[r2SCAN] rocksalt MgSe (space group No. 225): density = 4.18 g/cm³, energy above competing phases = 11 meV/atom, cohesive energy = 3.58 eV/atom [lab value: density = 4.2 g/cm³ (rock salt); MgSe (phase not stated): cohesive energy = 662 kJ/mol (heats of formation)]
[PBEsol] Ti3V2Ge3 (space group P63/mcm): density = 6.54 g/cm³, energy above competing phases = -20 meV/atom, states at Fermi level = 0.81 per eV per atom